Within SevenNet-l3i5+D3(BJ) (machine-learned potential), ordered InSe0.5S0.5 [R3m, No. 160] (+3.38% shear strain between [1-100] and [0001]) is found to have a min. optical phonon freq. at Γ (imag. as negative) of 33.39 cm-1.
Within PBE+D3(BJ), HfSSe [P-3m1, No. 164] (at 4 GPa) is found to have a min. optical phonon freq. at Γ (imag. as negative) of 36.76 cm-1.
A free-standing 2D crystal of scandium(III) telluride (Sc2Te3) (-1% uniaxial strain along a shortest lattice vector) was studied in PET-MAD-S 1.6 (machine-learned potential), where its min. optical phonon freq. at Γ (imag. as negative) equals 46.89 cm-1.
Al3Ga3N5P [Cm, No. 8] was studied in MACE-MPA-0 (machine-learned potential), where its min. optical phonon freq. at Γ (imag. as negative) equals 127.8 cm-1.
A sheet of TlBr (+0.8% biaxial strain in its plane) was studied in GGA-PBE, where its min. optical phonon freq. at Γ (imag. as negative) equals 23.14 cm-1.
Within LDA, SnPb [R-3m, No. 166] (+3% biaxial strain in the (10-10) plane, other dimensions held) is found to have a min. optical phonon freq. at Γ (imag. as negative) of 29.18 cm-1.
CoNiAl [F-43m] was studied in SevenNet-l3i5 (machine-learned potential), where its min. optical phonon freq. at Γ (imag. as negative) equals 214.4 cm-1.
ZnPbSSe [Pmm2, No. 25] was studied in PET-OMat-S (machine-learned potential), where its min. optical phonon freq. at Γ (imag. as negative) equals -99.20 cm-1.